Task: estimate the r2SCAN result for Sr2AgZn4In3 in P-4m2.
Answer: Sr-4d N(EF) per eV per Sr atom 0.77, Ag-4d N(EF) per eV per Ag atom 0.056, Zn-3d N(EF) per eV per Zn atom 0.010, In-5s N(EF) per eV per In atom 0.037 and In-5p N(EF) per eV per In atom 0.62

Task: estimate the r2SCAN result for La2RhAuC in P4/mmm.
Answer: La-5d N(EF) per eV per La atom 0.49, La-4f N(EF) per eV per La atom 0.063, Rh-4d N(EF) per eV per Rh atom 0.29, Au-5d N(EF) per eV per Au atom 0.050 and C-2p N(EF) per eV per C atom 0.11